According to DFT (PBE), triclinic Fe4SbAs3S4 (space group #1) (remark: doubtful: it includes the strain energy of another functional's geometry) has an energy of formation of -0.40 eV per atom.